According to LDA, a sheet of Al8Te2Se3S3 [Cm] (1 layer) has a calculated band gap of 1.32 eV.